Calculated properties

- NaSnSb [P6_3mc, No. 186]: PBE formation energy from the elements -0.25 eV atom⁻¹
- MgBe2H6 [C2/m]: r2SCANh formation energy from the elements -0.12 eV atom⁻¹
- Ta3MoN4 [P-6m2]: PBE formation energy from the elements -0.92 eV atom⁻¹
- TlMoCl6 [R-3m, No. 166]: r2SCAN+U+rVV10 formation energy from the elements -0.98 eV atom⁻¹
- Cu2CoMnS4 [I-42m, No. 121]: r2SCAN formation energy from the elements -0.45 eV atom⁻¹
- Cs2CuFeCl6 [Imm2, No. 44]: r2SCAN formation energy from the elements -1.53 eV atom⁻¹
- Li2CrMoF8 [Cmmm, No. 65]: PBE formation energy from the elements -2.60 eV atom⁻¹
- Ra2AlSeBr5 [Cc, No. 9]: r2SCAN+rVV10 formation energy from the elements -1.96 eV atom⁻¹
- NaBr2 [C2/m, No. 12]: r2SCAN formation energy from the elements -1.18 eV atom⁻¹
- GdZnI5 [P4/n, No. 85]: r2SCAN+rVV10 formation energy from the elements -1.14 eV atom⁻¹
- Pt2Te3 [R-3m]: PBE formation energy from the elements -0.38 eV atom⁻¹
- RbAgCrF6 [F-43m, No. 216]: r2SCAN+U formation energy from the elements -2.49 eV atom⁻¹
- SrMnSi [P4/nmm, No. 129]: PBE formation energy from the elements -0.29 eV atom⁻¹
- SmPdPb [P-62m]: PBE formation energy from the elements -0.72 eV atom⁻¹
- PaUTi [P-6m2, No. 187]: r2SCAN formation energy from the elements -0.03 eV atom⁻¹
- Cs2Co2Se2Cl [I4/mmm, No. 139]: r2SCAN+rVV10 formation energy from the elements -1.10 eV atom⁻¹